Compound, Space group, Method, Wavelength (dip in reflectance) [nm], Reflectance (dip in reflectance) [%]
Zr3C2N, "C2/c, No. 15", r²SCAN, 630, 24
Ti2VIn, "P4/mmm, No. 123", r²SCAN, 690, 48
Ni2CuB2, "P4/mbm, No. 127", r²SCAN, 570, 45
Sc2ZnGe2, P4/mbm, r²SCAN, 740, 47
BaIn3, "P63/mmc, No. 194", r²SCAN, 570, 54
ScPd8, "I4/mmm, No. 139", r²SCAN, 440, 51
Ca2Fe2C3, C2/m, r²SCAN, 740, 38
LaYAu2Ga2, "P-3m1, No. 164", r²SCAN, 410, 34
WRh2Cu, "Pmmn, No. 59", r²SCAN, 740, 57
La4ZnTe3, "Cmmm, No. 65", r2SCAN+rVV10, 510, 16
Y4SbTe3, "Cmmm, No. 65", r2SCAN+rVV10, 660, 14
MgPtCuZn, "F-43m, No. 216", r²SCAN, 420, 39
Sc2Ru2Ga, P4/mbm, r²SCAN, 420, 53
Y2MgCu2, "C2/c, No. 15", r²SCAN, 390, 37
SrAuIn3, "I4mm, No. 107", r²SCAN, 520, 55
Ti8Sn2C3N3, "P-3m1, No. 164", r²SCAN, 720, 58
Ir4ZnB3, "Pmmm, No. 47", r²SCAN, 540, 41
La6In5Ga, "Cmmm, No. 65", r²SCAN, 650, 57
Heusler CuAuZn2, "Fm-3m, No. 225", r²SCAN, 520, 39
ScHf2ZrP4, "P2/m, No. 10", r²SCAN, 600, 34
YZr2As3, Immm, r²SCAN, 670, 31
Ti5Si, "R32, No. 155", r²SCAN, 550, 56
La2Pd2Se, "R-3m, No. 166", r2SCAN+rVV10, 500, 35
CeMgPt, "P-62m, No. 189", r²SCAN, 400, 36
Ca2Zn3InGa4, "P-4m2, No. 115", r²SCAN, 560, 53
La6SnAs2Se3, "C2/m, No. 12", r2SCAN+rVV10, 610, 24
NbAlB4, "Immm, No. 71", r²SCAN, 400, 40
NiIrSn4, "P4/mmm, No. 123", r²SCAN, 620, 52
B2 RhGa, -, r²SCAN, 640, 42
Ba2SrCu2, "P4/mbm, No. 127", r²SCAN, 430, 43
Mg4NiPd3, "R-3m, No. 166", r²SCAN, 440, 49
ZrAgSi, P-6m2, r²SCAN, 400, 46